DFT results

amorphous In65Ga35 oxide was studied in r2SCAN+rVV10 (remark: a learned potential made the glass), where its density equals 6.398 g/cm³, its Young's modulus equals 109 GPa, its mean coordination of the cations equals 5.28, its mean bond length equals 2.078 Å and its formation energy equals -1.86 eV/atom.
amorphous W₀.₇Cu₀.₁₃Si₀.₁₇ was studied in r2SCAN (remark: a learned potential made the glass), where its density equals 15.55 g/cm³, its mean coordination equals 12.3, its mean bond length equals 2.785 Å and its formation energy equals 0.263 eV/atom.
Within r2SCAN+rVV10, amorphous Zr75Hf25 oxynitride with 11% N (remark: a learned potential made the glass) is found to have a density of 6.579 g/cm³, a Young's modulus of 148 GPa, a mean coordination of the cations of 6.40, a mean bond length of 2.134 Å and a formation energy of -3.43 eV/atom.
Within r2SCAN+rVV10, amorphous As44Se56 (remark: a learned potential made the glass) is found to have a density of 4.422 g/cm³, a Young's modulus of 15.5 GPa, a mean coordination of 2.44, a mean bond length of 2.431 Å and a formation energy of -0.0335 eV/atom.
amorphous La₀.₅₉Al₀.₂₂Ti₀.₁₁Nb₀.₀₈O₁.₆₃₅ was studied in r2SCAN+rVV10 (remark: a learned potential made the glass), where its density equals 5.433 g/cm³, its Young's modulus equals 91.9 GPa, its mean coordination of the cations equals 6.12, its mean bond length equals 2.295 Å and its formation energy equals -3.54 eV/atom.
amorphous Ta₀.₈₆Y₀.₁₄O₂.₃₆ was studied in r2SCAN+rVV10 (remark: a learned potential made the glass), where its density equals 7.421 g/cm³, its Young's modulus equals 97.5 GPa, its mean coordination of the cations equals 5.84, its mean bond length equals 2.022 Å and its formation energy equals -3.13 eV/atom.
amorphous Ge12Si8Te80 was studied in r2SCAN+rVV10 (remark: a learned potential made the glass), where its density equals 5.319 g/cm³, its Young's modulus equals 19.6 GPa, its mean coordination equals 2.50, its mean bond length equals 2.693 Å and its formation energy equals 0.0695 eV/atom.
amorphous lanthanum hafnium oxynitride (Hf/(La+Hf) = 0.45, N/(N+O) = 0.44) was studied in r2SCAN+rVV10 (remark: a learned potential made the glass), where its density equals 7.487 g/cm³, its Young's modulus equals 93.9 GPa, its mean coordination of the cations equals 5.72, its mean bond length equals 2.335 Å and its formation energy equals -2.76 eV/atom.